| formula | symmetry | system | method | remark | result |
|---|---|---|---|---|---|
| bare Ru(0001) | - | - | r2SCAN+rVV10 | - | WF 5.15 eV |
| the gas-phase dissociative ionization e⁻ + Ru(O)H → RuO⁺ + H + 2 e⁻ | - | - | ωB97M-V//ωB97X-D3(BJ) | not checked against measurements; a ground state's spin is unsure | 0 K thermochemical threshold energy 11.12 eV |
| aqueous cleavage of the Si-O bond of SiF2-O in the ring SiF2O(SiH2O)4 (a cluster model of SiO2) by water (helped by H3PO4) | - | explicit solvation by 3 further H2O, 1 mol dm⁻³ etchant, by an associative mechanism | PBE0-D3(BJ)/SMD//B3LYP-D4 | this method missed its lab check | free energy of the pre-reaction complex with respect to the isolated reactants at 25 °C 23.5 kJ mol⁻¹; ΔG_TS1 referenced to the separate reactants (Si–O bond making and H transfer, T = 25 °C) 49.6 kJ mol⁻¹; G(first intermediate, adduct) − G(separated reactants) at 25 °C 44.3 kJ mol⁻¹; relative free energy at 25 °C of the adduct formed as the second intermediate, with the sum of the isolated reactants set to zero 42.0 kJ mol⁻¹; TS3 free energy vs. free reactants (Si-O bond rupture, 25 °C) 57.6 kJ mol⁻¹; Gibbs energy ΔG of the post-reactive complex relative to the reactants at infinite separation (25 °C) 15.8 kJ mol⁻¹ |
| As on an interfacial Si site (coincidence interface, Si-terminated CoSi2(111) / Ta-terminated WC-type TaN(0001)) | - | area per solute 0.86 nm², supercell with 7:12 surface cells, rotation angle 10.9°, in-plane strains in TaN of -2.2% and -2.2% | GGA-PBEsol | the same calculation in r2SCAN missed its lab check; an idealized interface, with no sites tried inside the TaN; the conductor would break within itself first | Rice-Wang change in work of separation per solute atom, solute on the CoSi2 fracture surface (negative if embrittling) -0.96 eV |
| AlSc | No. 221 | F_i center, energetically preferred site, F with 2 Al and 4 Sc neighbors, referenced to F2 gas | RPBE on rescaled r2SCAN geometries | not checked against measurements | solution energy without ZPE correction -2.52 eV; energy of dissolution (r2SCAN ZPVE included) -2.52 eV |
| amorphous Al2O3 with 7.2 OH per nm² | - | reaction [C6H6N]* + HfCl4 → Cl* + [C6H6N]HfCl3 at a full inhibitor layer of aniline (bound by aniline + OH* → C6H6N* + H2O; 4.5 per nm²), 1.11 nm² cell, gas at 10 Pa | transition-state theory on HSE06-D3(BJ)//r2SCAN+rVV10 | not checked against measurements; from a constrained structure, not a true saddle; one patch of a glass that a learned potential made; the constraint may raise the top; the slab has a lower form; the true top may be higher; with estimated vibrations | k_B T² d ln k/dT for the reaction from the adsorbed state at 250 °C 2.17 eV; log10(k/s⁻¹) from the adsorbed state at 250 °C -8.4; log10 γ (γ = reaction probability per collision) at 250 °C -21.7 |
| Rh2Si (102) surface | No. 62 | outer planes as cut: Si/Rh/Rh/Rh at depths of 0.0/0.2/0.7/1.1 Å, axes: 5.5 × 3.9 × 7.4 Å | r2SCAN+rVV10//rev-vdW-DF2 | not checked against measurements | WF 4.87 eV |
| one Fe atom on suspended single-layer 1H-MoTe2 with two vertically aligned Te vacancies, one per face | - | relaxed adsorption geometry | r2SCAN+rVV10 | this method missed its lab check | out-of-plane distance from the centre plane of the sheet 1.72 angstrom |